Computed values

With r²SCAN with semicore states, we obtain for an In atom (bonded to 6 O at 2.15 to 2.35 Å) in amorphous In-Zn-O with In:Zn = 5:1 (defect-free, quenched sample 3) (remark: such values missed their lab check, which had only other elements; a learned potential made the glass) a quadrupole coupling C_Q of ¹¹⁵In of 116 MHz.
With LAK on r²SCAN geometries, we obtain for an In atom (bonded to 6 O; 3.81 Å from the defect) at an O vacancy with one H 2.7 Å away (charge -1; as H on metal; the missing O was bonded to 1 In, 1 Ga and 1 Zn; the metals nearest to the vacant site are Ga at 1.6 Å, Zn at 1.7 Å, In at 2.3 Å, Zn at 3.2 Å and Zn at 3.7 Å) in amorphous In-Ga-Zn oxide (In:Ga:Zn = 5:1:6) (remark: such values missed their lab check, which had only other elements; a learned potential made the glass; it may ionize in a larger cell; metals trap two of the electrons, and in HSE06 such forms are almost never as stable as charge +1) a quadrupole coupling C_Q of ¹¹⁵In of -156 MHz.
Calculations on an In atom (bonded to 4 O; to 5 O without the defect; 2.54 Å from the defect) at an O vacancy (charge +2; the missing O was bonded to 1 In and 2 Zn; nearest metals Zn at 2.1 Å, Zn at 2.1 Å, In at 2.5 Å, In at 3.4 Å and Zn at 3.5 Å) in amorphous In-Zn-O with In:Zn = 1:1 with r2SCAN (remark: such values missed their lab check, which had only other elements; a learned potential made the glass) yield a quadrupole coupling C_Q of ¹¹⁵In of 249 MHz and a field-gradient asymmetry η of 0.26.
Calculations on an In atom (bonded to 5 O at 2.12 to 2.15 Å) in amorphous In-Zn-O with In:Zn = 2:1 (defect-free, quenched sample 5) with LAK on r²SCAN geometries (remark: such values missed their lab check, which had only other elements; a learned potential made the glass) yield a quadrupole coupling C_Q of ¹¹⁵In of 143 MHz.
Calculations on an In atom (bonded to 5 O; 2.54 Å from the defect) at interstitial H (charge -1; as a hydroxyl; nearest metals Ga at 2.5 Å, In at 2.5 Å, In at 2.7 Å, In at 2.7 Å and In at 2.8 Å) in amorphous In-Ga oxide (In:Ga = 1:1) with LAK on r²SCAN geometries (remark: such values missed their lab check, which had only other elements; a learned potential made the glass; it may ionize in a larger cell; metals trap two of the electrons, and in HSE06 such forms are almost never as stable as charge +1; includes a lasting rearrangement of the glass) yield a quadrupole coupling C_Q of ¹¹⁵In of 197 MHz.